Computed values

## alpha-gallium(III) nitride, nearest-neighbor F_i–P_N pair, charge +1, Cs symmetry, local vibrational mode: the highest of 4, shared by the defect's F and P
HSE06 at r²SCAN's lattice results
remark: may lie within the host's longitudinal optical band
vibrational frequency in the harmonic approximation: 800 1/cm